Simulation summary

Calculations on perovskite LaO3V [Pnma] (spins alternating (110) planes) with DFT (PBE) yield a net magnetization of 0.00 Bohr magnetons per atom.
Calculations on Al2LiNi [Fm-3m] (at 4 GPa) with DFT (PBE) yield a N(E) within ~0.2 eV of EF of 0.244 states/eV per atom and a mean Fermi velocity ⟨vF⟩ of 9.397 10⁵ m/s.
Calculations on CoFe3MnNi3 [Pmm2] (at 6 GPa) with DFT (r2SCAN) yield a N(E) within ~0.4 eV of EF of 0.781 states/eV per atom, a spin polarization near the Fermi level of -63.25 % and a largest atomic spin magnetic moment of 3.375 μ_B.
Calculations on HfS7SeSn3 [Pm] (+2% uniaxial strain along [100]) with PBE+D3(BJ) yield an average volume per atom of 23.0 Å³/atom.